{"compound": "Ga₄PAs₃", "space_group": "No. 38", "system": "neutral phosphorus monovacancy (VP), 32-site supercell", "method": "r2SCAN meta-GGA", "remark": "doubtful: the moment doesn't fit the electron count, so bands are partly filled on this k-mesh", "net spin moment of the cell [μB]": 0.887, "largest spin moment on one atom [μB]": 0.121}